DFT results

transition-state theory with Eckart tunneling on ωB97M-V//ωB97X-D3(BJ) run on gas-phase silylation Cu(iPr-amd) + SiH4 → Cu(SiH3) + HiPr-amd, HiPr-amd: N,N'-diisopropylacetamidine, iPr-amd: N,N'-diisopropylacetamidinate (remark: not checked against measurements; the pair may be trapped as a complex) finished: log10 of the bimolecular rate constant in cm³/(molecule·s) at 100 °C (high-pressure limit) = -14.2, log10 of the bimolecular rate constant in cm³/(molecule·s) at 200 °C (high-pressure limit) = -14.1, log10 of the bimolecular rate constant in cm³/(molecule·s) at 300 °C (high-pressure limit) = -14.0, log10 of the bimolecular rate constant in cm³/(molecule·s) at 400 °C (high-pressure limit) = -13.8
transition-state theory with Eckart tunneling on ωB97M-V//ωB97X-D3(BJ) run on gas-phase formation of CoH(CO)3 and AlH2(CH2CHCH2) from Co(CH2CHCH2)(CO)3 and AlH3 via ligand exchange (remark: not checked against measurements) finished: log10 of the bimolecular rate constant in cm³/(molecule·s) at 100 °C (high-pressure limit) = -19.3, log10 of the bimolecular rate constant in cm³/(molecule·s) at 200 °C (high-pressure limit) = -17.9, log10 of the bimolecular rate constant in cm³/(molecule·s) at 300 °C (high-pressure limit) = -17.0, log10 of the bimolecular rate constant in cm³/(molecule·s) at 400 °C (high-pressure limit) = -16.3